At the r2SCAN molecular dynamics level, the recoil ejection of H from the surface of H/W(110) at a coverage of 14.2 atoms/nm² (H knocked outward at 0° to the surface normal, no atom higher, 3 H-W bonds to the substrate, 0.85 nm² supercell at 0 K) (remark: this method missed its lab check on differences between elements' cohesive energies) shows a threshold recoil energy Eth of 3.21 eV and a ratio of the recoil energy threshold to the removal energy with atoms held fixed of 1.02.

According to r2SCAN molecular dynamics, the recoil ejection of AlCl from the surface of Cl/Al(110) at a coverage of 13.3 atoms/nm² (kick along the outward normal to the group fragment of 1 Al and 1 Cl as a whole with ligands that it shared with its neighbours, which has 6 Al-Al and 1 Cl-Al bonds to the surface and whose Al lies 5.69 Å below the highest atom, 0.90 nm² cell at 0 K) (remark: this method missed its lab check on differences between elements' cohesive energies; may be off, as the trajectory didn't conserve energy well; it passes close to another atom; the threshold for a recoil of one of its atoms alone could be quite different) has a minimum recoil energy for the Al to leave as Al4Cl10 of 5.88 eV.